PBEsol ΔSCF on r2SCAN+rVV10 geometries run on bare C54-TiSi2(001), N atom (bonded to 2 C and Hf; one of 2 alike) of intact adsorbed Hf(NEtMe)4, coverage 0.64 per nm² (remark: not checked against measurements; the thin slab distorts; the surface is metastable, as it has a lower form; the hole is probably overscreened in this small cell; a charge-transfer final state, so the main line may lie higher) finished: core-level N 1s binding-energy shift (relative to N bonded to 2 C and Hf in gaseous Hf(NEtMe)4, after adding the adsorbate-free surface's work function) = -0.71 eV
r2SCAN ΔSCF on r2SCAN+rVV10 geometries run on bare α-Al2O3(0001), N atom (bonded to 2 C and Zr) of intact adsorbed ZrCp(NMe2)3, coverage 0.73 per nm² (remark: not checked against measurements; partly dissociated, with a bond stretched by over 18%; at best metastable, as a reacted form is lower) finished: ΔBE N 1s vs. isolated ZrCp(NMe2)3 molecule (N bonded to 2 C and Zr, 3-atom average) = 0.07 eV, initial-state part of the N 1s shift (relative to N bonded to 2 C and Zr in gaseous ZrCp(NMe2)3, a mean over 3 such atoms) = 0.94 eV, final-state (screening) part of the N 1s shift (relative to N bonded to 2 C and Zr in gaseous ZrCp(NMe2)3, a mean over 3 such atoms) = -0.87 eV
PBEsol ΔSCF on HSE06 geometries run on SiO2 on the polar faces of GaN, N atom (bonded to 1 Si at 1.88 Å and 3 Ga at 1.91 to 1.97 Å; bonded to the added Si; 1.5 Å into the GaN from the interface at the Ga face (0001) of GaN) at a Ga dangling bond (backed by three N) with Si in place of the Ga (charge 0; 0.6 Å into the GaN from the interface at the Ga face (0001) of GaN) in a stack (remark: atoms' shifts narrowly missed their lab check; one small model of the interface) finished: ΔEB(N 1s) with respect to the mean EB inside the GaN without the defect = -0.24 eV, N 1s initial-state shift with respect to the average binding energy in the interior of the GaN without the defect = -0.30 eV, ΔEB(N 1s), final-state component, referred to the average line inside the GaN in the defect-free structure = 0.06 eV
HSE06 ΔSCF on r2SCAN+rVV10 geometries run on Ge(100)-(2×1) with every dimer capped by one OH and one H, the OH groups aligned on one side of the row, N atom (in C4H12NSi; bonded to 2 C and Si; accepting an H bond from O) of the adsorbed product of the step O-H* + SiH2(NEt2)2 → O-SiH2(NEt2)* + HNEt2, areal coverage of 0.78 per square nanometer (remark: not checked against measurements; the product may have lower forms) finished: core-level N 1s binding-energy shift relative to N bonded to 2 C and Si in gaseous SiH2(NEt2)2 = -0.26 eV
r2SCAN ΔSCF run on orthorhombic Hf0.5Zr0.5O2 between TiN(111) electrodes, N atom (bonded to 6 Ti at 2.13 to 2.17 Å; 3.0 Å from the defect's centre; 3.5 Å into the electrode from the electrode's outer plane that the polarization points towards) at O on N's site (3.5 Å into the electrode from the electrode's outer plane that the polarization points towards) in a stack (remark: atoms' shifts narrowly missed their lab check; one small model of the interface; the stack's own moments are left out) finished: EB(N 1s, with defect) − EB(N 1s, same atom without defect) = 0.05 eV
PBEsol ΔSCF on HSE06 geometries run on GaN capped with Si₃N₄ on its polar surfaces, N atom (bonded to 4 Ga at 1.94 to 2.08 Å; 3.1 Å from the defect's centre; 6.0 Å into the GaN from the interface at the N face (000-1) of GaN) at an N vacancy (charge -1; 6.0 Å into the GaN from the interface at the N face (000-1) of GaN) in a stack (remark: atoms' shifts narrowly missed their lab check; one small model of the interface) finished: EB(N 1s, with defect) − EB(N 1s, same atom without defect) = -0.43 eV, initial-state component of the N 1s CLS vs. the same atom in the defect-free cell = -0.25 eV, N 1s ΔBE, final-state part (with defect minus without, same atom) = -0.18 eV
HSE06 ΔSCF on r2SCAN+rVV10 geometries run on bare AlN(10-10), N atom (bonded to 2 C and Hf) of adsorbed HfCp(NMe2)3 (with a ligand detached from its metal), coverage 0.59 per nm² (remark: its lab check passed, but had no case like this; partly dissociated, with a bond stretched by over 18%; at best metastable, as a reacted form is lower) finished: XPS chemical shift of N 1s from the substrate component = 1.96 eV
PBEsol ΔSCF on r2SCAN geometries run on monoclinic HfO2 in P21/c, Ca on Hf's site next to N on O's site, charge +3, on the O site with 3 Hf at 2.04 to 2.14 Å, atom: N with 3 O at 1.40 to 1.46 Å and 3 Hf at 2.61 to 2.69 Å, part of the defect (remark: such values missed their lab check) finished: N 1s core-level shift with respect to N_O in the -1 charge state = 8.89 eV
r2SCAN ΔSCF run on gallium nitride (GaN), rhodium interstitial defect (Rhᵢ), charge +3, atom: N with 4 Ga at 2.01 to 2.05 Å and 1 Rh at 2.21 Å, 2.2 Å from the defect (remark: such values missed their lab check) finished: N 1s core-level shift relative to the perfect crystal = 1.71 eV, initial-state component of the nitrogen 1s XPS chemical shift, referenced to the defect-free host = 2.08 eV, core-hole screening component of the nitrogen 1s XPS chemical shift vs. the defect-free crystal = -0.37 eV
HSE06 ΔSCF run on pseudomorphic Al0.25Ga0.75N on GaN(0001), N atom (bonded to 4 Ga at 1.94 to 1.97 Å; 5.1 Å from the defect's centre; 1.0 Å into the Al0.25Ga0.75N from the interface at the Ga face (0001) of GaN) at an N vacancy (charge +1; 6.1 Å into the Al0.25Ga0.75N from the interface at the Ga face (0001) of GaN) in a stack (remark: atoms' shifts narrowly missed their lab check; one small model of the interface; the alloy is an ordered stand-in; includes this model's interface dipole) finished: ΔEB(N 1s) with respect to the mean EB inside the GaN without the defect = 0.36 eV
r2SCAN ΔSCF on r2SCAN+rVV10 geometries run on bare W(110) surface, N atom (bonded to 2 C and Si, and to W of the surface) of intact adsorbed trimethyl(pyrrolidino)silane, areal coverage of 0.88 per square nanometer (remark: not checked against measurements) finished: core-level N 1s binding-energy shift (relative to N bonded to 2 C and Si in gaseous SiMe3(NC4H8), after adding the adsorbate-free surface's work function) = 0.92 eV, initial-state part of the N 1s shift (relative to N bonded to 2 C and Si in gaseous SiMe3(NC4H8), after adding the adsorbate-free surface's work function) = 3.27 eV, final-state (screening) part of the N 1s shift (relative to N bonded to 2 C and Si in gaseous SiMe3(NC4H8), after adding the adsorbate-free surface's work function) = -2.35 eV
PBEsol ΔSCF on r2SCAN+rVV10 geometries run on Ir(111) surface with a 1/4 ML (2×2) oxygen overlayer in fcc hollow sites, N atom (bonded to O and Co, and to Ir of the surface) of intact adsorbed Co(CO)3(NO), areal coverage of 0.98 per square nanometer (remark: not checked against measurements; partly dissociated, with a bond stretched by over 18%; at best metastable, as a reacted form is lower) finished: N 1s BE shift (adsorbate-free surface WF added, ref. N bound to O and Co in Co(CO)₃(NO) gas) = -2.80 eV